First-principles data

Formula & Case & Functional & Remark & Result \\
\hline
a Si dangling bond (backed by two N and one O) near the interface of Si4O5N2 on Si(001) & 1.9 Å into the amorphous Si4O5N2 from interface 1, total charge 0, reaction: Si-H + HCl → Si-Cl + H2 & r²SCAN+rVV10 + transition-state theory with a kT/h prefactor & one path at one site in one model; not checked against measurements & log10 of the ZPE-corrected forward rate constant in s⁻¹ at 125 °C -8.6; log10 of the ZPE-corrected forward rate constant in s⁻¹ at 400 °C 0.4; log10 kr (s⁻¹, ZPE-corrected, T = 125 °C) -14.0; log10 kr (s⁻¹, ZPE-corrected, T = 400 °C) -2.8 \\
near-interface Si dangling bond backed by three O, SiO₂ on Si₀.₇₅Ge₀.₂₅(110) strained to Si & 4.3 Å into the amorphous SiO2 from interface 2, total charge +1, reaction: Si-H + H on an anion → bare Si + H2 & HISS + transition-state theory with a kT/h prefactor & one path at one site in one model; the same calculation in HSE06 missed its lab check & log10 of the ZPE-corrected forward rate constant in s⁻¹ at 125 °C 1.4; log10 of the ZPE-corrected forward rate constant in s⁻¹ at 400 °C 6.3; log10 kr (s⁻¹, ZPE-corrected, T = 125 °C) 9.8; log10 kr (s⁻¹, ZPE-corrected, T = 400 °C) 11.3 \\
regular network Hf-O bond near the interface of a-SiO₂ with an a-HfO₂ overlayer & 2.1 Å into the amorphous HfO2 from interface 1, total charge 0, reaction: among the atoms of Hf-O + NH3, a step that breaks Hf-O, Hf-O, Hf-O, Hf-O, Hf-O, Hf-O, Hf-O and N-H and forms Hf-O, Hf-N, Hf-O and O-H & RPBE + transition-state theory with a kT/h prefactor & one path at one site in one model; a more direct path may be much lower; an end point may not be fully relaxed; more than one step, with one saddle converged; not checked against measurements & log10 of the ZPE-corrected forward rate constant in s⁻¹ at 125 °C -18.9; log10 of the ZPE-corrected forward rate constant in s⁻¹ at 400 °C -5.7 \\
N dangling bond bonded to two Si, close to the interface of Si₃N₄ on polar GaN faces & 1.8 Å into the amorphous Si3N4 from interface 2, the N face, (000-1), of GaN against Si3N4, total charge +1, reaction: among the atoms of N-H + H on an anion, a step that breaks N-H, N-Si and N-H and forms N-H, N-Si and N-H & HSE06 + transition-state theory with a kT/h prefactor & one path at one site in one model; a more direct path may be much lower; more than one step, with one saddle converged; not checked against measurements & log10 of the ZPE-corrected forward rate constant in s⁻¹ at 125 °C -7.3; log10 of the ZPE-corrected forward rate constant in s⁻¹ at 400 °C 1.2; log10 kr (s⁻¹, ZPE-corrected, T = 125 °C) -19.2; log10 kr (s⁻¹, ZPE-corrected, T = 400 °C) -5.8 \\
N dangling bond bonded to two Si, close to the interface of Si₃N₄ on polar Al₀.₂₅Ga₀.₇₅N faces & 3.3 Å into the amorphous Si3N4 from interface 1, the metal face, (0001), of Al0.25Ga0.75N against Si3N4, total charge 0, reaction: N• + H2 → N-H + H & HISS + transition-state theory with a kT/h prefactor & one path at one site in one model; not checked against measurements & log10 of the ZPE-corrected forward rate constant in s⁻¹ at 125 °C 9.7; log10 of the ZPE-corrected forward rate constant in s⁻¹ at 400 °C 11.2; log10 kr (s⁻¹, ZPE-corrected, T = 125 °C) 1.7; log10 kr (s⁻¹, ZPE-corrected, T = 400 °C) 6.5 \\
regular network In-O bond near the interface of a-In₃GaZn₂O₈ with an a-Al₂O₃ overlayer & 3.3 Å into the amorphous In3GaZn2O8 from interface 2, total charge 0, reaction: among the atoms of In-O + HF, a step that breaks Zn-O and O-H and forms Zn-O, Zn-O and O-H & RPBE + transition-state theory with a kT/h prefactor & one path at one site in one model; a more direct path may be much lower; not checked against measurements & log10 of the ZPE-corrected forward rate constant in s⁻¹ at 125 °C 0.3; log10 of the ZPE-corrected forward rate constant in s⁻¹ at 400 °C 5.7; log10 kr (s⁻¹, ZPE-corrected, T = 125 °C) -1.9; log10 kr (s⁻¹, ZPE-corrected, T = 400 °C) 4.4 \\
an O vacancy near the interface of amorphous HfO2 on amorphous InGaZn4O7 & 0.6 Å into the amorphous InGaZn4O7 from interface 1, total charge +1, reaction: H in the O vacancy → the vacancy + H on a nearby anion & HISS + transition-state theory with a kT/h prefactor & one path at one site in one model; not checked against measurements & log10 of the ZPE-corrected forward rate constant in s⁻¹ at 125 °C -0.6; log10 of the ZPE-corrected forward rate constant in s⁻¹ at 400 °C 5.2 \\
silicon dangling bond back-bonded to three oxygen atoms near the interface of SiO₂ with Si(110) & 4.3 Å into the amorphous SiO2 from interface 2, total charge 0, reaction: Si• + HF → Si-F + H & LC-ωPBE + transition-state theory with a kT/h prefactor & one path at one site in one model; the released atom ends up bonded, not free; may include a change elsewhere in the stack; the reactants have a lower arrangement; not checked against measurements & log10 of the ZPE-corrected forward rate constant in s⁻¹ at 125 °C 5.2; log10 of the ZPE-corrected forward rate constant in s⁻¹ at 400 °C 8.6 \\
near-interface V_O, a-Al₂O₃ on bixbyite In₂O₃(001) & 4.8 Å into the bixbyite In2O3 from interface 2, total charge 0, reaction: the O vacancy + H2 → 2 H on its cations & r²SCAN+rVV10 + transition-state theory with a kT/h prefactor & one path at one site in one model; not checked against measurements & log10 of the ZPE-corrected forward rate constant in s⁻¹ at 125 °C 6.8; log10 of the ZPE-corrected forward rate constant in s⁻¹ at 400 °C 9.5; log10 kr (s⁻¹, ZPE-corrected, T = 125 °C) -3.8; log10 kr (s⁻¹, ZPE-corrected, T = 400 °C) 3.2 \\
oxygen vacancy (V_O) close to the interface between amorphous Al₂O₃ and amorphous InGaZn₄O₇ & 1.4 Å into the amorphous InGaZn4O7 from interface 2, total charge 0, reaction: the O vacancy + H2 → 2 H on its cations & RPBE + transition-state theory with a kT/h prefactor & one path at one site in one model; the reactants have a lower arrangement; not checked against measurements & log10 of the ZPE-corrected forward rate constant in s⁻¹ at 125 °C 3.7; log10 of the ZPE-corrected forward rate constant in s⁻¹ at 400 °C 7.7 \\
a regular Al-O bond near the interface of amorphous Al2O3 on amorphous InGa3Zn2O8 & 1.9 Å into the amorphous Al2O3 from interface 1, total charge 0, reaction: Al-O + H2 → Al-H + H-O & HSE06 + transition-state theory with a kT/h prefactor & one path at one site in one model; not checked against measurements & log10 of the ZPE-corrected forward rate constant in s⁻¹ at 125 °C 3.1; log10 of the ZPE-corrected forward rate constant in s⁻¹ at 400 °C 7.4 \\
a Si dangling bond (backed by one Ge, one O and one Si) near the interface of HfO2/SiO2 on Si0.75Ge0.25(001) strained to Si & 0.6 Å into the Si0.75Ge0.25 from interface 1, the upper (001) face of Si0.75Ge0.25 against SiO2, total charge 0, reaction: Si-H → bare Si + H in a nearby bond & HSE06 + transition-state theory with a kT/h prefactor & one path at one site in one model; this method missed its lab check & log10 of the ZPE-corrected forward rate constant in s⁻¹ at 125 °C -26.6; log10 of the ZPE-corrected forward rate constant in s⁻¹ at 400 °C -10.2; log10 kr (s⁻¹, ZPE-corrected, T = 125 °C) 2.9; log10 kr (s⁻¹, ZPE-corrected, T = 400 °C) 7.2 \\